Computed values

compound & space group & theory & formation enthalpy [eV per atom] \\
\hline
ordered Mg$_{0.8}$Zn$_{0.2}$Se & #166 & r2SCAN meta-GGA & -1.27 \\